{"formula": "AlInSb2", "sg": "P-4m2", "xc": "SevenNet-l3i5 (machine-learned potential)", "ΔHf [eV atom⁻¹]": -0.14}
{"formula": "Ta4NbC5", "sg": "R-3m", "xc": "DFT-PBEsol", "ΔHf [eV atom⁻¹]": -0.67}
{"formula": "VNaS3", "sg": "R3c", "xc": "DFT-PBEsol", "ΔHf [eV atom⁻¹]": -0.75}
{"formula": "rock-salt ScN", "sg": "Fm-3m", "xc": "BLYP", "ΔHf [eV atom⁻¹]": -1.96, "experiment": "formation enthalpy = -67.5 kcal/mol"}
{"formula": "Sr2GeVO6", "sg": "P-3m1", "xc": "r2SCAN+rVV10", "remark": "doubtful: it includes the strain energy of another functional's geometry", "ΔHf [eV atom⁻¹]": -2.62}
{"formula": "Bi4P", "sg": "I4/mmm", "xc": "PET-OMAD-S (machine-learned potential)", "remark": "doubtful: it relaxed to a cell whose proportions differ from the given one's by over 8%", "ΔHf [eV atom⁻¹]": 0.20}
{"formula": "NiPtV", "sg": "Pmmm", "xc": "DFT (LDA)", "remark": "doubtful: it includes the strain energy of another functional's geometry", "ΔHf [eV atom⁻¹]": -0.44}
{"formula": "MgAs2TiS6", "sg": "R3", "xc": "PET-OMat-S (machine-learned potential)", "ΔHf [eV atom⁻¹]": -0.67}